At the MACE-MPA-0+D3(BJ) (machine-learned potential) level, the (11-20) facet of ordered Rb0.5K0.5ZnP (P-3m1) (10.1 Å thin film) shows a surface energy γ of 0.71 J/m2.
According to MACE-MPA-0 (machine-learned potential), the (010) facet of TiCoScSi2 (C2/m) (5.8 Å thin film) has a surface energy γ of 2.06 J/m2.
At the SG4 level, the (110) surface of MgTaNi2 (P4/mmm) (6.5 Å film) (remark: doubtful: it includes the strain energy of another functional's geometry) shows a surface energy γ of 1.92 J/m2.
At the MEAM (force field) level, the (10-11) facet of Ni7Ti6 (R-3m) (4.0 Å thin film) shows a surface energy γ of 2.85 J/m2.
According to PBEsol, the (001) facet of bismuth oxyselenide (C2/c) (5.7 Å thin film) has a surface energy γ of 0.49 J/m2.
According to optB88-vdW, the (110) facet of PdRuP (F-43m) (3.9 Å thin film) has a surface energy γ of 1.75 J/m2.
At the r2SCAN level, the (100) facet of AlLa2Si (P2_1/m) (5.8 Å thin film) shows a surface energy γ of 1.08 J/m2.
According to PBEsol, the (010) surface of Sn3Ge5C2 (Imm2) (7.7 Å film) has a surface energy γ of 0.69 J/m2.
According to r2SCAN, the (110) facet of Al2FeSc (P4/mmm) (8.3 Å thin film) has a surface energy γ of 1.50 J/m2.
At the r²SCAN+rVV10 level, the (001) surface of Ca3CrN3 (Cmcm) (7.5 Å film) (remark: doubtful: it includes the strain energy of another functional's geometry) shows a surface energy γ of 1.00 J/m2.
According to LDA, the (010) facet of Cu2SiS3 (Imm2) (10.8 Å thin film) (remark: doubtful: it includes the strain energy of another functional's geometry) has a surface energy γ of 0.41 J/m2.
According to PBEsol, the (110) facet of B2 GaRh (Pm-3m) (8.5 Å thin film) has a surface energy γ of 1.48 J/m2.
At the HSE06 level, the (001) facet of Ni4YAs2 (P4_2/mnm) (5.6 Å thin film) (remark: doubtful: it includes the strain energy of another functional's geometry) shows a surface energy γ of 1.61 J/m2.
At the HSE06 level, the (10-10) surface of CaNi2Ga (P63/mmc) (3.5 Å film) (remark: doubtful: it includes the strain energy of another functional's geometry) shows a surface energy γ of 1.53 J/m2.
At the BEEF-vdW level, the (110) surface of TiAuZn2 (F-43m) (4.4 Å film) (remark: doubtful: it includes the strain energy of another functional's geometry) shows a surface energy γ of 1.01 J/m2.
At the vdW-DF2 level, the (001) facet of AgRu5Sc6 (Immm) (13.5 Å thin film) (remark: doubtful: it includes the strain energy of another functional's geometry) shows a surface energy γ of 1.65 J/m2.
According to PBEsol, the (110) facet of xenotime-type holmium orthoarsenate (10.0 Å thin film) (remark: doubtful: the cells may be in different spin or electronic states, so their differences needn't come from the stated change) has a surface energy γ of 0.63 J/m2.
At the HSE06 level, the (10-10) facet of Rb2FrBr3 (P-3m1) (17.1 Å thin film) shows a surface energy γ of 0.27 J/m2.
At the r2SCAN level, the (11-20) facet of SnTa4C2P (P-6m2) (8.1 Å thin film) shows a surface energy γ of 2.38 J/m2.
According to r2SCAN, the (110) facet of AlTl2NaF6 (Fm-3m) (8.8 Å thin film) has a surface energy γ of 0.39 J/m2.
At the SevenNet-0 (machine-learned potential) level, the (110) surface of MnBiO4 (I41/amd) (5.1 Å film) shows a surface energy γ of 0.36 J/m2.
At the r2SCAN level, the (100) facet of NiCs2Cl5 (I4mm) (10.8 Å thin film) shows a surface energy γ of 0.14 J/m2.
According to EAM (force field), the (100) facet of Ag2Pd3Pt (P2_1/m) (7.9 Å thin film) has a surface energy γ of 1.71 J/m2.
At the BEEF-vdW level, the (110) facet of Au3Pd4 (Immm) (11.4 Å thin film) (remark: doubtful: it includes the strain energy of another functional's geometry) shows a surface energy γ of 1.06 J/m2.